Calculated properties

Calculations on a (110) slab of Ru3Pt5 intermetallic [P4/mmm] (t_film = 3.8 Å) with PET-OMat-S (machine-learned potential) yield a specific surface energy of 2.19 J/m2. With PBEsol, we obtain for Ca3LaAl8 intermetallic [R3m] a formation energy from the elements of -0.38 eV per atom.